{"formula": "tetragonal YLa4Mg3", "sg": "P4/mmm, tetragonal", "case": "yttrium-site lutetium, 1 in every 4 substituted", "xc": "r2SCAN meta-GGA", "substitution energy [eV]": 0.06}
{"formula": "La4Au3Ag", "sg": "Pm", "case": "Hf substituting for La (site 4 of 4), 1 in 16", "xc": "DFT (PBEsol)", "substitution energy [eV]": 1.16}
{"formula": "Mg2ZnO3", "sg": "P42/mmc", "case": "Al substituting for Zn, 1 in 8", "xc": "DFT (PBEsol)", "remark": "doubtful", "substitution energy [eV]": -2.71}
{"formula": "triclinic SnGe4Si", "sg": "P1, triclinic", "case": "tin-site arsenic (next to 2 Ge and 2 Si), 1 in every 4 substituted", "xc": "DFT-LDA", "remark": "doubtful: it includes the strain energy of another functional's geometry", "substitution energy [eV]": 0.31}
{"formula": "cubic MgO2", "sg": "Pa-3, cubic", "case": "magnesium-site zirconium, 1 in every 8 substituted", "xc": "DFT (PBEsol)", "substitution energy [eV]": -2.32}
{"formula": "orthorhombic ordered In0.25Ga0.75P", "sg": "Amm2, orthorhombic", "case": "phosphorus-site tellurium (next to 4 Ga), 1 in every 16 substituted", "xc": "r2SCAN meta-GGA", "substitution energy [eV]": 1.28}
{"formula": "1T-TiS2", "sg": "P-3m1, trigonal", "case": "titanium-site germanium, 1 in every 9 substituted", "xc": "optB88-vdW", "remark": "doubtful: it includes the strain energy of another functional's geometry", "substitution energy [eV]": 4.06}
{"formula": "hexagonal GaV2C", "sg": "P6_3/mmc, hexagonal", "case": "gallium-site lead, 1 in every 8 substituted", "xc": "DFT (PBEsol)", "substitution energy [eV]": 1.65}